1. Zr₃Ta₂Al (space group Cmmm): PBEsol (remark: doubtful: the cell and its end members may not have kept one structure) enthalpy of mixing ΔH_mix from the Cmmm end members Ta₅Al and Zr₅Al 94.16 meV/atom